## ZrVGe [I4/mmm, #139]
PET-MAD-S 1.6 (machine-learned potential) results
mean atomic volume: 17.0 Å³/atom

## CoPt2Ni2 [R3m], (11-20) surface, 5.3 Å film
PBEsol results
magnetic moment per atom: 0.81 μB/atom

## Cs2PbCl2At2 [I4/mmm, #139]
EV93 results
computed largest gap near EF: 2.759 eV
computed occupied-unoccupied gap: 2.759 eV

## (100)-oriented Sc2Pd2Ag surface [P4/mbm, #127], t_film = 3.7 Å
HISS results
remark: doubtful: it includes the strain energy of another functional's geometry
surface energy: 1.49 J m-2

## Ca2NH [R-3m], (11-20) surface, 14.1 Å film
HSE06 results
computed band gap: 2.00 eV

## (100)-oriented SnZn2Sb2 surface [I4cm, #108], t_film = 16.6 Å
optPBE-vdW results
remark: doubtful: it includes the strain energy of another functional's geometry
surface energy: 0.40 J m-2

## Pt3Ge2Si2 [P-1, #2], Ge-site In (In_Ge), substituted fraction x = 1/10
r2SCAN results
electronic DOS in a window of about ±0.4 eV centered on the Fermi energy: 0.294 states/eV per atom

## SrWO4 [C2/c], Pt substituting for W, 1 in 4
r2SCAN+rVV10 results
computed largest gap near EF: 1.270 eV
computed occupied-unoccupied gap: 0.440 eV

## Ga4Al4N7P [Cm, #8], neutral P interstitial (P_i), 32-atom supercell
r2SCAN results
remark: doubtful
net μ_spin per cell: 0.500 Bohr magnetons
largest single-site spin moment (m_max): 0.093 Bohr magnetons

## Sc2ZrN3 [P-3m1, #164]
HSE06 results
electronic DOS in a window of about ±0.4 eV centered on the Fermi energy: 0.141 states/eV per atom

## ordered InP0.625Sb0.375 [Pm, #6], Sb-site Te (Te_Sb) (site 1 of 3), substituted fraction x = 1/6
HSE06 results
remark: doubtful: it includes the strain energy of another functional's geometry
substitutional energy: 0.08 eV

## FrSnBr3 [Pm-3m, #221]
PBEsol results
B0: 23 GPa